First-principles data

Within GGA-PBEsol, CP5Ta6 (P2/m) is found to have a mean distance from the Ta site to its first shell of neighbours of 2.414 Å.
NbTa3O8 (Cm) was studied in GGA-PBEsol, where its mean distance from the Ta site to its first shell of neighbours equals 2.030 Å.
Within GGA-PBE, ditantalum hydride (C2/m) is found to have a mean distance from the Ta site to its first shell of neighbours of 1.932 Å.
Within r²SCAN, C5Ge2Si4Ta3 (Cm) is found to have a mean distance from the Ta site to its first shell of neighbours of 2.154 Å.